Calculated properties

compound; space group; system; method; result
CdSnO3; R32; +1% biaxial strain in the (11-20) plane; MACE-MPA-0 (machine-learned potential); "energy relative to the unstrained cell 1.516 meV/atom; mean in-plane stress, positive in tension 1.804 GPa"
orthorhombic PdFe2; Immm, no. 71; -; DFT-PBEsol; volume 13 Å³ per atom